- Ir(111), with a quarter layer of O in fcc hollows (2×2), Cr atom (in C4CrO4; bonded to 4 C, and to 3 Ir of the surface) of reacted Cr(CO)6 (split into C4CrO4 (on Ir), CO2 (with O from the slab, with no bond to the surface) and CO (on Ir)), coverage 0.98 per nm²: PBEsol ΔSCF on r²SCAN+rVV10 geometries (remark: its lab check passed, but had no case like this; its calibration, in a metal, may not carry over; other products may be lower; less sure for a transition metal in a compound) core-level Cr 2p3/2 binding energy (from the Fermi level, calibrated to one measured line) 574.07 eV